Compound & Symmetry & Functional & Result \\
\hline
Ta$_2$GeC & #194 & DFT-r2SCAN & DOS(E$_F$) (with SOC) 0.28 per eV per atom \\
ThCr2Si2-type TlCo2S2 & I4/mmm & DFT-r2SCAN & average Bader volume per Tl atom 26.9 Å3; average Bader volume per Co atom 11.4 Å3; average Bader volume per S atom 22.2 Å3 \\